Simulation summary

With r2SCAN, we obtain for Al$_{2}$PtOs (space group No. 123) a magnetic moment of 0.0 μ_B/atom.
With r2SCAN+U, we obtain for FeGaRh2O6 (space group R3) a magnetic moment of 0.0 μ_B/atom.
Calculations on AlGeO$_{3}$ (space group No. 14) with HSE06 yield a magnetic moment of 0.0 μ_B/atom.
With r2SCAN, we obtain for Au$_{4}$HgMgO$_{8}$ (space group No. 13) a magnetic moment of 0.0 μ_B/atom.
With r2SCAN+U, we obtain for Nb3V3O8 (space group P21) a magnetic moment of 0.0 μ_B/atom.
Calculations on Cd$_{2}$Ti (space group No. 191) with optB86b-vdW yield a magnetic moment of 0.0 μ_B/atom.
With PBEsol, we obtain for Ti$_{6}$Si$_{2}$N (space group No. 189) a magnetic moment of 0.0 μ_B/atom.
Calculations on Y$_{2}$O$_{4}$ (space group No. 12) with r2SCAN+rVV10 yield a magnetic moment of 0.0 μ_B/atom.
With r2SCAN, we obtain for Al$_{3}$As$_{7}$O$_{18}$ (space group No. 218) a magnetic moment of 0.0 μ_B/atom.
Calculations on Pd$_{3}$P$_{4}$S$_{2}$ (space group No. 14) with HSE06+D3 yield a magnetic moment of 0.0 μ_B/atom.
Calculations on V2Fe4GeSi (space group Pmmm) with r2SCAN yield a magnetic moment of 1.1 μ_B/atom.
With PBE0, we obtain for Mg$_{3}$Cs$_{4}$Br$_{4}$Cl$_{6}$ (space group No. 64) a magnetic moment of 0.0 μ_B/atom.
With r2SCAN, we obtain for LiCuCr4Te8 (space group F-43m) a magnetic moment of 0.8 μ_B/atom.
With r2SCAN+D4, we obtain for BiAsO$_{3}$ (space group No. 7) a magnetic moment of 0.0 μ_B/atom.
With r2SCAN+rVV10, we obtain for Pb$_{2}$Se$_{11}$ (space group No. 4) a magnetic moment of 0.0 μ_B/atom.
Calculations on CuZrPS (space group No. 62) with r2SCAN yield a magnetic moment of 0.0 μ_B/atom.
Calculations on ScAsS$_{3}$ (space group No. 36) with rev-vdW-DF2 yield a magnetic moment of 0.0 μ_B/atom.
With r2SCAN, we obtain for B2 NiMn (space group No. 221) a magnetic moment of 2.4 μ_B/atom.
Calculations on TiFe$_{5}$O$_{9}$ (space group No. 158) with r2SCAN yield a magnetic moment of 0.0 μ_B/atom.
Calculations on tungsten dioxide (WO$_{2}$) (space group No. 4) with HSE06 yield a magnetic moment of 0.0 μ_B/atom.
Calculations on W$_{3}$SnO$_{9}$ (space group No. 191) with r2SCAN yield a magnetic moment of 0.0 μ_B/atom.
With r2SCAN+rVV10, we obtain for LiZnGe2N4 (space group I-4) a magnetic moment of 0.1 μ_B/atom.
With r2SCAN, we obtain for AlMg$_{2}$B$_{6}$ (space group No. 191) a magnetic moment of 0.0 μ_B/atom.
Calculations on BaMg(TeO3)2 (space group Pnma) with PBE0 yield a magnetic moment of 0.0 μ_B/atom.